Calculated properties

1. monoclinic HfO₂, complex formed by a N dopant on an O site and an In dopant on a Hf site, charge -1, spin 1/2, on the O site with 3 Hf at a mean 2.08 Å, about C1 symmetry, nucleus: In with 1 N at 2.11 Å and 5 O at 2.11 to 2.26 Å, part of the defect, 2.11 Å from the atom with the most spin: PBEsol on HSE06 geometries (remark: this charge is never the stable one; the isotropic part lacks core polarization) ¹¹⁵In isotropic hyperfine constant -227 MHz, ¹¹⁵In dipolar hyperfine coupling T (A∥ = A_iso + 2T) 3.30 MHz